Computed values

We ran HSE06 on r2SCAN geometries on a Zn atom (bonded to 4 O; 3.02 Å from the defect) at an O vacancy holding one H (charge -1; as H on metal; the missing O was bonded to 2 Ga and 1 Zn; nearest metals Ga at 1.4 Å, Ga at 1.4 Å, Zn at 1.9 Å, Ga at 3.8 Å and In at 3.8 Å) in InGaZnO4 (amorphous, low density, 5.24 g/cm³) (remark: such values missed their lab check; a learned potential made the glass; metals trap two of the electrons, and in HSE06 such forms are almost never as stable as charge +1; the sign means little, as η is near 1) and found that its quadrupole coupling C_Q of ⁶⁷Zn is 24.5 MHz.

When a Zn atom (bonded to 5 O at 1.93 to 2.44 Å) in amorphous phase of In-Ga-Zn-O with 3:1:2 cation stoichiometry (defect-free, quenched sample 3) is calculated with LAK on r2SCAN geometries (remark: such values missed their lab check; a learned potential made the glass), the quadrupole coupling C_Q of ⁶⁷Zn is -21.6 MHz.